{"formula": "InCrSbF₆", "sg": "P1, No. 1", "xc": "r²SCAN+U+rVV10", "B0 [GPa]": 23}
{"formula": "SrRhZn", "sg": "P4/nmm, No. 129", "xc": "r2SCAN meta-GGA", "B0 [GPa]": 38}
{"formula": "Sr₃Mg₂Au₄", "sg": "C2/m, No. 12", "xc": "r2SCAN meta-GGA", "B0 [GPa]": 47}
{"formula": "La₂Ni₄Zn₅", "sg": "Fmmm, No. 69", "xc": "r2SCAN meta-GGA", "B0 [GPa]": 98}
{"formula": "SrNiSn", "sg": "C2/m, No. 12", "xc": "r2SCAN meta-GGA", "B0 [GPa]": 41}
{"formula": "C₉H₁₅NO₂", "sg": "P1, No. 1", "xc": "r²SCAN+rVV10", "B0 [GPa]": 12}
{"formula": "Ba₂LaBiO₆", "sg": "P2₁/c, No. 14", "xc": "r2SCAN meta-GGA", "B0 [GPa]": 115}
{"formula": "Ba₉As₄S₁₅", "sg": "R3m, No. 160", "xc": "r²SCAN+rVV10", "B0 [GPa]": 36}
{"formula": "La₈SnBi₅", "sg": "I4̄, No. 82", "xc": "r²SCAN+rVV10", "B0 [GPa]": 53}
{"formula": "Sc4Au3Zn", "sg": "R-3m", "xc": "r2SCAN meta-GGA", "B0 [GPa]": 106}
{"formula": "La₂CoScO₆", "sg": "Fm3̄m, No. 225", "xc": "r²SCAN+U", "B0 [GPa]": 197}
{"formula": "FeTi₆N₄", "sg": "Cmcm, No. 63", "xc": "r2SCAN meta-GGA", "B0 [GPa]": 243}
{"formula": "Co2NiGa4", "sg": "I4/mmm", "xc": "r2SCAN meta-GGA", "B0 [GPa]": 154}
{"formula": "LaRhCuZn", "sg": "R3m, No. 160", "xc": "r2SCAN meta-GGA", "B0 [GPa]": 83}
{"formula": "Ta10SeS3", "sg": "P4mm", "xc": "r²SCAN+rVV10", "B0 [GPa]": 107}
{"formula": "Ce₂O₂Te", "sg": "I4/mmm, No. 139", "xc": "r2SCAN meta-GGA", "B0 [GPa]": 71}
{"formula": "Sr₈CuGa₂", "sg": "C2/m, No. 12", "xc": "r2SCAN meta-GGA", "B0 [GPa]": 18}
{"formula": "C5H7N3OS2", "sg": "P-1", "xc": "r²SCAN+rVV10", "B0 [GPa]": 16}
{"formula": "BaPdPtAl₅", "sg": "Imm2, No. 44", "xc": "r2SCAN meta-GGA", "B0 [GPa]": 74}
{"formula": "Cr₂MnSi", "sg": "Immm, No. 71", "xc": "r2SCAN meta-GGA", "B0 [GPa]": 151}
{"formula": "LaCoGeSi2", "sg": "I4mm", "xc": "r2SCAN meta-GGA", "B0 [GPa]": 114}
{"formula": "Sr₅Si₆", "sg": "Cmmm, No. 65", "xc": "r2SCAN meta-GGA", "B0 [GPa]": 50}
{"formula": "LaMg₂Pd", "sg": "Cmcm, No. 63", "xc": "r2SCAN meta-GGA", "B0 [GPa]": 56}
{"formula": "CoFeP4O12", "sg": "C2/c", "xc": "r²SCAN+U", "B0 [GPa]": 66}